GaAlSb2 (space group P-4m2), Cr_i center, ordered alloy by DFT-HSE06 (remark: this charge state isn't settled) => distance between Cr and its nearest neighbor Ga in the +1 charge state 2.72 angstrom